rhombohedral CuLaN3 (R-3m, No. 166); AM05; formation enthalpy: 0.19 eV atom⁻¹